compound  space group  case  functional  substitution energy E_sub [eV]
monoclinic Sr3SiCl2  C2/m, monoclinic  S substituting for Cl, 1/10 substitution  DFT-HSE06  -0.12